{"formula": "CuAuF6", "sg": "R-3", "xc": "PBEsol", "Voigt–Reuss–Hill shear modulus [GPa]": 18.99, "E_Hill [GPa]": 46.04, "second-order elastic constant C11 [GPa]": 47.07, "second-order elastic constant C12 [GPa]": 0.43, "second-order elastic constant C13 [GPa]": 26.41, "second-order elastic constant C33 [GPa]": 67.64}